[TPSS] ordered HfSi₀.₅Ge₀.₅O₄ (I4̄m2): m_h* (harmonic average over directions) = 2.837 mₑ, median optical transition energy = 9.285 eV
[TASK] C7H3F2As (P21/m), at 4 GPa (remark: doubtful): m_h* (harmonic average over directions) = 1.950 mₑ
[PBEsol] KPH (P1) (remark: doubtful: two programs disagree under PBEsol): m_h* (harmonic average over directions) = 1.779 mₑ
[r2SCAN] Mg3OSe2 (Immm): m_h* (harmonic average over directions) = 0.549 mₑ, median optical transition energy = 7.021 eV
[HSE06] AuBSe2 (I-42d) (remark: doubtful): m_h* (harmonic average over directions) = 0.544 mₑ
[LDA] C₁₈H₁₂P₄ (P1̄), P = 3 GPa: m_h* (harmonic average over directions) = 0.540 mₑ
[HSE06] Li3SbO4 (C2/m) (remark: doubtful): m_h* (harmonic average over directions) = 1.997 mₑ
[r2SCAN] RuGe₃O₈ (Immm): m_h* (harmonic average over directions) = 1.999 mₑ, maximum local spin moment = 1.480 μB
[HSE06+D3] C₂₀H₁₃Br₂P (P1̄) (remark: doubtful): m_h* (harmonic average over directions) = 6.700 mₑ
[rVV10] SiBr₄ (C2/c), P = 8 GPa: m_h* (harmonic average over directions) = 1.150 mₑ
[TPSS] Ge₂H₆O₂S (Cmcm), -0.75% [010] uniaxial strain (remark: doubtful): m_h* (harmonic average over directions) = 1.619 mₑ
[r2SCAN] Lu₂OS₂ (P2₁/c): m_h* (harmonic average over directions) = 0.749 mₑ
[r2SCAN] Be2AsN3 (Cmc21): m_h* (harmonic average over directions) = 0.665 mₑ
[r2SCAN] Cs3MoO3Br3 (R3): m_h* (harmonic average over directions) = 1.547 mₑ
[PBEsol] CdGe₃Se₂Te₂ (R3m) (remark: doubtful: the gap is so narrow that the bands may be inverted): m_h* (harmonic average over directions) = 0.188 mₑ
[PBEsol+D3(BJ)] C14H14Cl2CdN2O (P-1) (remark: doubtful): m_h* (harmonic average over directions) = 2.612 mₑ
[LDA] GeH4 (I-43m), at 1 GPa: m_h* (harmonic average over directions) = 0.691 mₑ
[PBEsol] C4H7I2NO2 (Cc): m_h* (harmonic average over directions) = 3.427 mₑ
[r2SCAN] LuTaSe4 (P2/c), +1.8% shear strain between [001] and [010]: m_h* (harmonic average over directions) = 0.344 mₑ, ΔE vs. the undeformed cell = 0.595 meV/atom, shearing stress = 0.443 GPa
[LDA] ordered Mg₀.₅Cd₀.₅TlF₃ (P4/mmm), P = 3 GPa (remark: doubtful): m_h* (harmonic average over directions) = 0.869 mₑ
[WC] ordered SrCaSi₀.₅Ge₀.₅ (Imma), (001)-plane biaxial strain: +3%, cell clamped out of plane: m_h* (harmonic average over directions) = 0.452 mₑ
[mTASK] C₁₇H₁₀N₅O₈Se₄ (P1̄), cell parameters taken from C₁₇H₁₀N₅O₈S₄: m_h* (harmonic average over directions) = 1.932 mₑ
[PBEsol] K₂CaHfSe₄ (P2/m): m_h* (harmonic average over directions) = 0.400 mₑ
[PBEsol+D3(BJ)] B1 RbF (remark: doubtful): m_h* (harmonic average over directions) = 2.418 mₑ
[TASK] PbTiAs₂O₈ (P3̄): m_h* (harmonic average over directions) = 2.784 mₑ, median optical transition energy = 7.998 eV
[vdW-DF-C09] CuAl₂S₃I (Cm): m_h* (harmonic average over directions) = 1.111 mₑ
[TASK] NaLi₂Rh₃S₆ (R3̄): m_h* (harmonic average over directions) = 1.216 mₑ
[SCAN] ordered LiTaSe₀.₅Te₁.₅ (P3m1), P = 4 GPa (remark: doubtful: the cell isn't fully relaxed): m_h* (harmonic average over directions) = 0.750 mₑ
[HSE06+D3(BJ)] C₉H₃BCl₄F₂N₂ (P1̄), P = 1.5 GPa (remark: doubtful): m_h* (harmonic average over directions) = 3.076 mₑ
[PBEsol] Li₂SiSe₂S (Cmc2₁): m_h* (harmonic average over directions) = 0.788 mₑ
[mBEEF] Na2InBiI6 (R3), -0.5% biaxial strain in the (0001) plane: m_h* (harmonic average over directions) = 0.446 mₑ
[r2SCAN] C5H5ClIAs (P21/m), at 2 GPa: m_h* (harmonic average over directions) = 2.362 mₑ